CeZr$_{6}$Sn$_{16}$TcO$_{48}$ (11$\bar{1}$) in C2/m | r2SCAN | γ$_{surf}$ 1.2 J/m²
MgV$_{10}$Cu$_{7}$ (001) in Amm2 | r2SCAN | γ$_{surf}$ 1.2 J/m²
KAgGaAlO$_{4}$ (101) in Pc | r2SCAN | γ$_{surf}$ 0.9 J/m²
YWN$_{3}$ (100) in Pnma | r2SCAN | γ$_{surf}$ 0.8 J/m²
SrZr$_{2}$ON$_{2}$ (01$\bar{1}$1) in P$\bar{3}$m1 | r2SCAN | γ$_{surf}$ 1.2 J/m²
BaLa$_{2}$NiS$_{2}$ (01$\bar{1}$3) in P$\bar{3}$m1, spin-restricted | r2SCAN | γ$_{surf}$ 0.7 J/m²
zinc orthoperiodate (0001) in R3 | r2SCAN (remark: may be polar) | γ$_{surf}$ 0.7 J/m²
Th$_{4}$Ru$_{3}$ (321) in I$\bar{4}$3d | r2SCAN | γ$_{surf}$ 1.2 J/m²
ordered TaGe$_{1.5}$Si$_{0.5}$ (11$\bar{2}$1) in P3$_{1}$12 | r2SCAN | γ$_{surf}$ 1.7 J/m²
Sc6PtCu26Al3 in P-4m2, (100) surface | r2SCAN | γ$_{surf}$ 1.7 J/m²
Ti3V2As3 in P63/mcm, (0001) surface | r2SCAN+rVV10 | γ$_{surf}$ 1.6 J/m²
BaCu$_{2}$Te$_{2}$ (210) in Pnma | r2SCAN+rVV10 (remark: may be polar) | γ$_{surf}$ 0.6 J/m²
Li$_{4}$Ca$_{3}$Si$_{2}$N$_{6}$ (001) in C2/m | r2SCAN (remark: may be polar) | γ$_{surf}$ 1.4 J/m²
Lu$_{4}$Rh$_{7}$Ge$_{6}$ (111) in Im$\bar{3}$m | r2SCAN | γ$_{surf}$ 1.6 J/m²
ZrCoGaAl$_{4}$ (001) in P4/mmm, spin-restricted | r2SCAN | γ$_{surf}$ 1.4 J/m²
Nb3Co2NiSi3 in Pnma, (021) surface | r2SCAN | γ$_{surf}$ 2.9 J/m²
Ca$_{23}$HgSb$_{8}$(BO$_{3}$)$_{8}$ (10$\bar{1}$2) in P$\bar{6}$m2 | r2SCAN (remark: may be polar) | γ$_{surf}$ 1.0 J/m²
Ba2CaB2N4 in C2/m, (110) surface | r2SCAN+rVV10 (remark: may be polar) | γ$_{surf}$ 1.5 J/m²
C15b Laves phase CaMgNi$_{4}$ (111) | r2SCAN | γ$_{surf}$ 1.5 J/m²
BeCdSn$_{2}$P$_{4}$ (101) in I$\bar{4}$ | r2SCAN (remark: may be polar) | γ$_{surf}$ 0.9 J/m²
RbY$_{4}$Ge$_{5}$ (010) in Cmcm | PBEsol | γ$_{surf}$ 0.1 J/m²
Zr$_{3}$Ta$_{2}$Ga$_{3}$C (11$\bar{2}$2) in P6$_{3}$/mcm | PBEsol | γ$_{surf}$ 2.4 J/m²
BaTaO$_{3}$ (210) in Pm$\bar{3}$m | r2SCAN | γ$_{surf}$ 1.3 J/m²
Dy$_{3}$Ni$_{3}$Cu (130) in Cmcm, spin-restricted | r2SCAN | γ$_{surf}$ 1.3 J/m²
ordered In$_{0.25}$Al$_{0.75}$P (211) in I$\bar{4}$2m | r2SCAN | γ$_{surf}$ 1.1 J/m²
Ba3Pt7Au8 in Cmmm, (203) surface | r2SCAN | γ$_{surf}$ 1.2 J/m²
silver niobate (02$\bar{2}$1) in R3c | PBEsol | γ$_{surf}$ 0.7 J/m²
HfTa$_{2}$Nb$_{2}$W$_{12}$Os$_{2}$ (100) in C2/m | r2SCAN | γ$_{surf}$ 3.1 J/m²
Zr5N6 in P-3m1, (0001) surface | r2SCAN | γ$_{surf}$ 0.6 J/m²
MnPtB in Cmcm, (010) surface | r2SCAN | γ$_{surf}$ 1.9 J/m²
LiCuSc2Se4 in P21/m, (100) surface | r2SCAN | γ$_{surf}$ 0.5 J/m²
Sr5Bi2Sb2 in Cmce, (100) surface | r2SCAN+rVV10 | γ$_{surf}$ 0.7 J/m²